First-principles data

wurtzite gallium nitride, Sb-for-Ga substitution, spin-1/2 defect with q = +1, phonon-electron scattering omitted, mean over crystal directions
functional: r2SCAN + T-matrix and Boltzmann transport
remark: this method missed its lab check on dopants that give free carriers; the defect's scattering is probably a little low; leaves out scattering by the defect's spin or reorientation
defect density required to reduce the lattice thermal conductivity by 10% at room temperature: 9e+17 per cm³
defect density required to reduce the lattice thermal conductivity by 50% at room temperature: 2.7e+19 per cm³

wurtzite beryllium oxide, Ga-for-Be substitution, defects of charge -1, no scattering by free electrons or holes, mean over crystal directions
functional: r2SCAN + T-matrix and Boltzmann transport
remark: this method missed its lab check on dopants that give free carriers; the defect's scattering is probably a little low
defect density required to reduce the lattice thermal conductivity by 10% at room temperature: 3.4e+18 per cm³
defect density required to reduce the lattice thermal conductivity by 50% at room temperature: 3.9e+19 per cm³

beta-silicon nitride, As-for-Si substitution, As relaxed into a vacancy–As_i-like complex with q = -3, phonon–electron scattering omitted, directional avg.
functional: PBEsol (partly with r2SCAN force constants) + T-matrix and Boltzmann transport
remark: the same calculation in r2SCAN missed its lab check on dopants that give free carriers; the defect's scattering is probably a little low; this method makes the pure crystal's conductivity far too high; a defect's relative effect may be much too large
defect density required to reduce the lattice thermal conductivity by 10% at room temperature: 2.3e+18 per cm³
defect density required to reduce the lattice thermal conductivity by 50% at room temperature: 3e+19 per cm³

zinc-blende Ge0.5Si0.5, Cr-for-Ge substitution, ordered structure, charge state -1, 3 unpaired electrons, free-carrier scattering neglected
functional: r2SCAN + T-matrix and Boltzmann transport
remark: this method missed its lab check on dopants that give free carriers; leaves out scattering by the defect's spin or reorientation; rough, as its electronic state depends on the k-points; the real, disordered material conducts heat much less well
defect density required to reduce the lattice thermal conductivity by 10% at room temperature: 5.2e+17 per cm³
defect density required to reduce the lattice thermal conductivity by 50% at room temperature: 1.3e+19 per cm³

zincite (zinc oxide), N-for-O substitution, defects with charge +1 and 2 unpaired electrons, no phonon scattering by free carriers, mean over crystal directions
functional: PBEsol (partly with r2SCAN force constants) + T-matrix and Boltzmann transport
remark: the same calculation in r2SCAN missed its lab check on dopants that give free carriers; the defect's scattering is probably a little low; leaves out scattering by the defect's spin or reorientation; from a small supercell, whose images affect the defect strongly; sensitive to a small gap between the defect's levels
defect density required to reduce the lattice thermal conductivity by 10% at room temperature: 2.8e+19 per cm³
defect density required to reduce the lattice thermal conductivity by 50% at room temperature: 4e+20 per cm³

cassiterite (tin dioxide), Ni interstitial, defects with charge +2 and 2 unpaired electrons, no phonon scattering by free carriers, mean over crystal directions
functional: HSE06 (partly with r2SCAN force constants) + T-matrix and Boltzmann transport
remark: the same calculation in r2SCAN missed its lab check on dopants that give free carriers; the defect's scattering is probably a little low; leaves out scattering by the defect's spin or reorientation
defect density required to reduce the lattice thermal conductivity by 10% at room temperature: 2.1e+19 per cm³
defect density required to reduce the lattice thermal conductivity by 50% at room temperature: 3e+20 per cm³

zinc-blende indium phosphide (#216), B-for-P substitution, neutral defect with 2 unpaired electrons
functional: PBEsol (partly with r2SCAN force constants) + T-matrix and Boltzmann transport
remark: the same calculation in r2SCAN missed its lab check; leaves out scattering by the defect's spin or reorientation; rough, as its electronic state depends on the k-points; sensitive to a small gap between the defect's levels
defect density required to reduce the lattice thermal conductivity by 10% at room temperature: 3.4e+18 per cm³
defect density required to reduce the lattice thermal conductivity by 50% at room temperature: 5.5e+19 per cm³

magnesium oxide (MgO) (#225), Al interstitial, q = +1, no scattering by free electrons or holes
functional: HSE06 (partly with r2SCAN force constants) + T-matrix and Boltzmann transport
remark: the same calculation in r2SCAN missed its lab check on dopants that give free carriers; the defect's scattering is probably a little low
defect density required to reduce the lattice thermal conductivity by 10% at room temperature: 9.8e+18 per cm³
defect density required to reduce the lattice thermal conductivity by 50% at room temperature: 1.3e+20 per cm³

zinc-blende ZnTe, F-for-Te substitution, +1 charge state, F displaced from the lattice site on relaxation, without phonon–carrier scattering
functional: r2SCAN + T-matrix and Boltzmann transport
remark: this method missed its lab check on dopants that give free carriers; the defect's scattering is probably a little low
defect density required to reduce the lattice thermal conductivity by 10% at room temperature: 3.8e+18 per cm³
defect density required to reduce the lattice thermal conductivity by 50% at room temperature: 5.1e+19 per cm³

zinc-blende GaP (F-43m), interstitial B, charge +1, no free-carrier scattering
functional: HSE06 (partly with r2SCAN force constants) + T-matrix and Boltzmann transport
remark: the same calculation in r2SCAN missed its lab check on dopants that give free carriers; the defect's scattering is probably a little low; from a small supercell, whose images affect the defect strongly
defect density required to reduce the lattice thermal conductivity by 10% at room temperature: 8.2e+17 per cm³
defect density required to reduce the lattice thermal conductivity by 50% at room temperature: 1.6e+19 per cm³

C (Fd-3m), Ni on C's site, charge +2, no free-carrier scattering
functional: PBEsol (partly with r2SCAN force constants) + T-matrix and Boltzmann transport
remark: the same calculation in r2SCAN missed its lab check on dopants that give free carriers; from a small supercell, whose images affect the defect strongly
defect density required to reduce the lattice thermal conductivity by 10% at room temperature: 1.6e+18 per cm³
defect density required to reduce the lattice thermal conductivity by 50% at room temperature: 2.5e+19 per cm³

diamond cubic silicon (#227), substitutional K atom, q = 0, 1 unpaired e⁻, off-site K
functional: HSE06 (partly with r2SCAN force constants) + T-matrix and Boltzmann transport
remark: the same calculation in r2SCAN missed its lab check; leaves out scattering by the defect's spin or reorientation; from a small supercell, whose images affect the defect strongly; rough, as an atom is too loosely held to be harmonic
defect density required to reduce the lattice thermal conductivity by 10% at room temperature: 1.8e+18 per cm³
defect density required to reduce the lattice thermal conductivity by 50% at room temperature: 3.2e+19 per cm³